First-principles data

The neutral point defect V_Ti (site 2 of 4) in Ti3NbC2N2 (Pm) (vs. pure elements, 32 atoms/cell) was studied in PET-OMat-S (machine-learned potential), where its energy of formation equals 4.31 eV.
The neutral point defect V_Sc in ScCoP (Pnma) (vs. pure elements, 24 atoms/cell) was studied in HSE06 hybrid DFT (remark: doubtful: it includes the strain energy of another functional's geometry), where its energy of formation equals 3.74 eV.
The neutral point defect V_Nb in aluminium niobate (AlNbO4) (C2/c) (vs. pure elements, 24 atoms/cell) was studied in MS1 (remark: doubtful: it includes the strain energy of another functional's geometry), where its energy of formation equals 15.15 eV.
The neutral point defect V_Sr (5-fold site) in Sr3OsO6 (P-1) (vs. pure elements, 30 atoms/cell) was studied in OFR2 (remark: doubtful: it includes the strain energy of another functional's geometry), where its energy of formation equals 4.57 eV.
The neutral point defect Al_i in GaAl6PAs6 (R3m) (vs. pure elements, 42 atoms/cell) was studied in HSE06 hybrid DFT (remark: doubtful: it includes the strain energy of another functional's geometry), where its energy of formation equals 3.37 eV.
A neutral B interstitial in La2Pd6Zn (P-3m1) (27-atom cell, from the pure elements) was studied in r2SCAN+SOC (remark: doubtful: it includes the strain energy of another functional's geometry), where its energy of formation equals 1.00 eV.
Within r2SCAN+rVV10, the neutral point defect Ca_Pb in CaPbHf2O6 (Imm2) (vs. pure elements, 40 atoms/cell) is found to have an energy of formation of -4.35 eV.
Within r2SCAN+D3(BJ), the neutral point defect V_S (4-fold site) in CaSn2S5 (Pmmn) (vs. pure elements, 32 atoms/cell) is found to have an energy of formation of 2.06 eV.
The neutral point defect V_Ta in Ta2BP (P63/mmc) (vs. pure elements, 32 atoms/cell) was studied in SevenNet-0 (machine-learned potential), where its energy of formation equals 3.67 eV.
The neutral point defect V_Al (site 4 of 4) in InGa2Al5N8 (Pmm2) (vs. pure elements, 32 atoms/cell) was studied in DFT (PBEsol), where its energy of formation equals 7.19 eV.
Within r2SCAN meta-GGA, the neutral point defect He_i in Ca4Sn3GeN8 (R-3m) (vs. pure elements, 32 atoms/cell) is found to have an energy of formation of 2.14 eV.
The neutral point defect V_P in La3Rh9P2 (P-3m1) (vs. pure elements, 28 atoms/cell) was studied in r2SCAN+SOC (remark: doubtful: it includes the strain energy of another functional's geometry), where its energy of formation equals 3.88 eV.
Within DFT-LDA, the neutral point defect V_Ge in Ti4Co7Ge6 (Im-3m) (vs. pure elements, 34 atoms/cell) (remark: doubtful: it includes the strain energy of another functional's geometry) is found to have an energy of formation of 3.26 eV.
A neutral O interstitial in La3Zn2Sn2 (Immm) (35-atom cell, from the pure elements) was studied in AM05 (remark: doubtful: it includes the strain energy of another functional's geometry), where its energy of formation equals -4.92 eV.
Within r2SCAN meta-GGA, the neutral point defect V_N (site 2 of 3) in Hf2Zr3C2N3 (Cm) (vs. pure elements, 30 atoms/cell) (remark: doubtful) is found to have an energy of formation of 3.67 eV.
Within r2SCAN meta-GGA, the neutral point defect V_Pt (site 4 of 5) in WPt14Pd (P4/mmm) (vs. pure elements, 32 atoms/cell) is found to have an energy of formation of 0.97 eV.
Within r2SCAN meta-GGA, a neutral vanadium antisite on the Pt site in V2RhPt (Cmmm) (vs. pure elements, 32 atoms/cell) is found to have an energy of formation of 1.64 eV.
The neutral point defect Sc_Ga in Sc5Ga2Sn (Fmmm) (vs. pure elements, 32 atoms/cell) was studied in MACE-MPA-0 (machine-learned potential), where its energy of formation equals 2.55 eV.
Within DFT (PBEsol), a neutral C-on-Al antisite in WAlC2 (P3m1) (36-atom cell, from the pure elements) is found to have an energy of formation of 3.10 eV.
Within r2SCAN meta-GGA, a neutral B vacancy (6-fold site) in IrB3 (P-6m2) (72-atom cell, Ir-rich) (remark: doubtful) is found to have an energy of formation of 0.25 eV.
Within SOGGA11, the neutral point defect V_Na in Na3Ba3PBi2 (P31m) (vs. pure elements, 27 atoms/cell) (remark: doubtful: it includes the strain energy of another functional's geometry) is found to have an energy of formation of 1.52 eV.
Within HSE06 hybrid DFT, the neutral point defect V_O (6-fold site) in Ba2Sc2O5 (Ima2) (vs. pure elements, 36 atoms/cell) (remark: doubtful: it includes the strain energy of another functional's geometry) is found to have an energy of formation of 6.64 eV.
The neutral point defect H_i in SrPb2SnTe4 (P4/mmm) (vs. pure elements, 32 atoms/cell) was studied in LAK (remark: doubtful: it includes the strain energy of another functional's geometry), where its energy of formation equals 1.12 eV.
Within PET-OMat-S (machine-learned potential), a neutral N vacancy (site 5 of 6) in Cr3HfTi2N6 (P3m1) (48-atom cell, from the pure elements) is found to have an energy of formation of 2.61 eV.
A neutral Mg vacancy (next to 3 Se and 1 Te) in Mg2Hg4Se3Te3 (P1) (36-atom cell, from the pure elements) was studied in DFT (PBEsol), where its energy of formation equals 3.60 eV.
The neutral point defect Pd_Y in Mg3Y3PdCuAl (P3) (vs. pure elements, 27 atoms/cell) was studied in PET-OMat-S (machine-learned potential), where its energy of formation equals 0.45 eV.
Within PET-OMAD-S (machine-learned potential), the neutral point defect V_Sb in Zr5Sb3P (P63/mcm) (vs. pure elements, 36 atoms/cell) is found to have an energy of formation of 3.10 eV.
The neutral point defect V_N (site 3 of 3) in TaW4N5 (P-6m2) (vs. pure elements, 40 atoms/cell) was studied in r2SCAN+SOC (remark: doubtful: it includes the strain energy of another functional's geometry), where its energy of formation equals -0.36 eV.
Within PET-MAD-S 1.6 (machine-learned potential), the neutral point defect V_Sr in SrCa3Pt (Pm-3m) (vs. pure elements, 40 atoms/cell) is found to have an energy of formation of 0.66 eV.
Within HSE06 hybrid DFT, the neutral point defect V_N (site 1 of 4) in Ti4Nb3N7 (C2/m) (vs. pure elements, 42 atoms/cell) (remark: doubtful: it includes the strain energy of another functional's geometry) is found to have an energy of formation of 2.09 eV.
The neutral point defect V_Rb in rubidium tellurate (Rb2TeO4) (I4/mmm) (vs. pure elements, 35 atoms/cell) was studied in r2SCAN+D3(BJ), where its energy of formation equals 4.87 eV.
Within DFT (PBEsol), the neutral point defect Rh_Nb in TaNbMoRh (F-43m) (vs. pure elements, 32 atoms/cell) is found to have an energy of formation of 0.16 eV.